r²SCAN gives KGdP2O7·2H2O (P21/c) a phonon contribution to the Helmholtz free energy (T = 50 K) of 137 meV/atom, a phonon contribution to the Helmholtz free energy (T = 100 K) of 135 meV/atom, a phonon contribution to the Helmholtz free energy (T = 200 K) of 126 meV/atom, a phonon contribution to the Helmholtz free energy (T = 298 K) of 110 meV/atom, a phonon contribution to the Helmholtz free energy (T = 600 K) of 35 meV/atom and a phonon contribution to the Helmholtz free energy (T = 1000 K) of -112 meV/atom. r²SCAN gives Na2Er2B2TeO10 (P21/c) a phonon contribution to the Helmholtz free energy (T = 50 K) of 82 meV/atom, a phonon contribution to the Helmholtz free energy (T = 100 K) of 81 meV/atom, a phonon contribution to the Helmholtz free energy (T = 200 K) of 72 meV/atom, a phonon contribution to the Helmholtz free energy (T = 298 K) of 56 meV/atom, a phonon contribution to the Helmholtz free energy (T = 600 K) of -25 meV/atom and a phonon contribution to the Helmholtz free energy (T = 1000 K) of -185 meV/atom.